DFT results

Within HSE, Mo_Al in alpha-Al2O3 (space group R-3c) (charge +2, spin 1/2, about C1 symmetry, nucleus: Mo with 6 O at 1.81 to 2.02 Å, part of the defect and with the most spin) (remark: not checked against measurements) is found to have a quadrupole coupling eQVzz/h of ⁹⁵Mo of -6.96 MHz and a field-gradient asymmetry η of 0.22.